[r²SCAN+U] NaMn2O4 (P21): density = 4.69 g/cm³
[r²SCAN] D022 HfGa3 (No. 139): shear modulus = 83 GPa, Young's modulus = 200 GPa
[PBE+U] rhombohedral LaFeO3 (R-3c): density = 6.47 g/cm³; vs measured: LaFeO3 (orthorhombic, Pnma): density = 6.63 g/cm³
[r²SCAN+U] VPO4·H2O (No. 15): density = 3.11 g/cm³, energy above competing phases = -18 meV/atom